r²SCAN run on interstitial O at the coincidence interface of Al-terminated θ-CuAl2(001) with O-terminated α-quartz SiO2(0001), Γ = 1/1.08 atoms/nm², 3:5 interface supercell, twisted by 15°, SiO2 lattice strained 3.5% and -0.4% (remark: not checked against measurements; an idealized interface, with no sites tried inside the SiO2; the partner has distorted; the conductor would break within itself first; the fracture surfaces are metastable; the bare oxygen-rich face may have a lower form) finished: free-surface segregation energy from an interstitial site in bulk CuAl2 (negative if bound) (solute on the CuAl2 fracture surface) = -0.70 eV